r2SCAN+rVV10 predicts that the reaction H* + H* → H2(g) (recombinative desorption) at neighbouring atoms of two dimers in one row (Si-H and Si-H) on H-covered Si(001)-2×1, with one C atom in the nearest like top site that isn't bonded to the site (2.36 nm² cell) has a zero-point correction to the activation barrier of -0.10 eV and a zero-point correction to the reaction energy (to the separated products) of -0.16 eV.
r2SCAN+rVV10 predicts that the reaction Cl* + H* → HCl(g) (recombinative desorption) at neighbouring atoms of two dimers in one row (Si-Cl and Si-H) on otherwise H-covered Si(001)-2×1, with one As atom just under the site (2.36 nm² cell) has a zero-point correction to the activation barrier of -0.08 eV and a zero-point correction to the reaction energy (to the separated products) of -0.07 eV.
r2SCAN+rVV10 predicts that the etch step (*Ge)2SiF2 + HF(g) → (*Ge)SiF3 + *GeH (HF breaking the Si-Ge back bond; once the site has reacted with 1 F2; Ge in place of two of the site's Si neighbours) on Si(100)-(2×1):F with one F on each dimer atom (1.18 nm² slab cell) has a zero-point correction to the activation barrier (from the adsorbed state) of -0.12 eV, a zero-point correction to the transition-state energy (relative to the separated reactants) of -0.05 eV, a zero-point correction to the adsorption energy before reaction of 0.07 eV and a zero-point correction to the reaction energy (from the separated reactants to the product) of 0.03 eV.
r2SCAN+rVV10 gives the etch step (*N)2(*NH)SiF + HF(g) → (*N)2SiF2···*NH2 (HF adding across the Si-N back bond (to *NH); biaxially strained by -2%) on β-Si3N4(0001) (NH2: 6.0 nm⁻², NH: 6.0 nm⁻²) (A_cell = 1.44 nm²) a zero-point correction to the activation barrier (from the adsorbed state) of 0.02 eV, a zero-point correction to the transition-state energy (relative to the separated reactants) of 0.09 eV, a zero-point correction to the adsorption energy before reaction of 0.07 eV and a zero-point correction to the reaction energy (from the separated reactants to the product) of 0.14 eV.
r2SCAN+rVV10 gives the etch step *MoO2Cl + *Cl → MoO2Cl2(g) (the Mo is an adatom, and takes Cl from the terrace) on Mo(110) with 0.9 Cl per nm² on its terrace (1.12 nm² cell) a zero-point correction to the activation barrier of -0.02 eV and a zero-point correction to the reaction energy (to the separated products) of 0.01 eV.
r2SCAN+rVV10 gives the reaction CH3* + H* → CH4(g) (recombinative desorption) at two neighbouring atoms of a step's edge (Si-CH3 and Ge-H) on otherwise H-covered Si(001)-2×1 with unrebonded SB steps (4.73 nm² cell) a zero-point correction to the activation barrier of -0.11 eV.
r2SCAN+rVV10 predicts that the etch step (*NH)3SiF + HCl(g) → (*NH)2SiClF + *NH2 (HCl breaking the Si-N back bond; NH in place of three of the site's O neighbours) on OH-terminated α-cristobalite SiO2(101) (4.9 single silanols/nm²) (1.63 nm² slab cell) (remark: the saddle covers only a later part of the step) has a zero-point correction to the activation barrier (from the adsorbed state) of 0.14 eV and a zero-point correction to the transition-state energy (relative to the separated reactants) of 0.20 eV.
r2SCAN+rVV10 gives the reaction H2O → OH* + H* (dissociative adsorption) on bare Ir(111) (1.02 nm² cell) a zero-point correction to the activation barrier (from the adsorbed state) of -0.19 eV, a zero-point correction to the transition-state energy (relative to the separated reactants) of -0.10 eV, a zero-point correction to the adsorption energy before reaction of 0.09 eV and a zero-point correction to the reaction energy (from the separated reactants to the product) of -0.05 eV.